First-principles data

Calculations on the gas-phase reaction Ru(EtCp)Et(CO)2 + H2 → Ru(EtCp)H(CO)2 + C2H6 with PBE0-D3(BJ) yield an imaginary frequency of the transition state (absolute value) of 1025 1/cm, an internuclear distance of the partially broken H-H bond in the activated complex of 1.116 Å, a transition-state Ru-C bond length (bond being broken) of 2.261 Å, a d(C-H) of the forming bond in the transition state of 1.480 Å and a d(Ru-H) of the forming bond in the transition state of 1.687 Å. With LAK on r²SCAN geometries, we obtain for an In atom (neighbours O at 2.01, 2.10, 2.11 and 2.15 Å; nearest metal In at 3.33 Å; 2.13 Å from the defect) at an O vacancy (charge +2; the missing O was bonded to 3 In; nearest metals In at 2.1 Å, In at 2.6 Å, In at 3.4 Å, In at 3.5 Å and In at 3.5 Å) in a-InZnO (In:Zn = 2:1) (remark: such values missed their lab check, which had only other elements; a learned potential made the glass) a ¹¹⁵In NMR quadrupolar coupling parameter C_Q of 336 MHz and a quadrupolar asymmetry parameter η_Q of 0.34. Calculations on an In atom (bonded to 6 O; 3.45 Å from the defect) at interstitial H (charge -1; as a hydroxyl; nearest metals Zn at 2.3 Å, Zn at 2.5 Å, In at 2.6 Å, In at 2.6 Å and In at 2.9 Å) in amorphous In-Ga-Zn oxide (In:Ga:Zn = 3:1:2) with LAK on r²SCAN geometries (remark: such values missed their lab check, which had only other elements; a learned potential made the glass; it may ionize in a larger cell; metals trap two of the electrons, and in HSE06 such forms are almost never as stable as charge +1) yield a ¹¹⁵In NMR quadrupolar coupling parameter C_Q of -192 MHz. Calculations on an O atom (bonded to 2 In, 1 Ga and 1 Zn; 3.04 Å from the defect) at an O vacancy holding one H (charge -1; as H on metal; the missing O was bonded to 2 In and 1 Ga; nearest metals Zn at 1.7 Å, In at 2.0 Å, In at 2.5 Å, Zn at 3.0 Å and Ga at 3.5 Å) in amorphous InGaZnO4 (cooled at 270 K/ps) with HSE06 on r²SCAN geometries (remark: such values missed their lab check; a learned potential made the glass; it may ionize in a larger cell; metals trap two of the electrons, and in HSE06 such forms are almost never as stable as charge +1) yield a ¹⁷O quadrupolar coupling constant C_Q of 1.68 MHz. With transition-state theory on HSE06-D3(BJ)//r²SCAN+rVV10, we obtain for the reaction [C4H10N]H* + Ru(EtCp)2 → [C4H10N]Ru(EtCp)* + EtCpH (Ru(EtCp)2 = bis(ethylcyclopentadienyl)ruthenium) at a full inhibitor layer of butylamine (bound by BuNH2 → C4H11N*; 1.7 per nm²), less one molecule per cell, on amorphous Si3N4 surface with 4.3 NH2 nm⁻² and 4.3 NH nm⁻² (1.16 nm² cell, gas at 10 Pa) (remark: not checked against measurements; from a constrained structure, not a true saddle; its edge-sharing tetrahedra may be unusually reactive; one patch of a glass that a learned potential made; the final products' energy is unknown; the slab has a lower form; with estimated vibrations) a log10(r_net / s⁻¹) per site at 150 °C, competing reactions neglected of -47.9, a log10(r_net / s⁻¹) per site at 250 °C, competing reactions neglected of -39.0 and a log10(r_net / s⁻¹) per site at 350 °C, competing reactions neglected of -33.0. With DFT (PBEsol), we obtain for the Co-doped Σ17(410)[001] symmetric tilt grain boundary in fcc Cu (one solute atom per 0.79 nm²) (remark: only its sign in r2SCAN was checked against measurements) a Rice-Wang change in work of separation per solute atom, solute at its most stable site on either fracture surface (negative if embrittling) of -0.22 eV. With r2SCAN meta-GGA, we obtain for Ta_Ti in rutile (TiO2) a QTAIM charge of the Ta atom with the defect in the +1 charge state of 3.07 e. With B3LYP-D4/C-PCM with no outer waters, we obtain for the aqueous species VO2F2⁻ (tetrahedral, singlet) a largest harmonic vibrational wave number ν̃ of 1008 1/cm.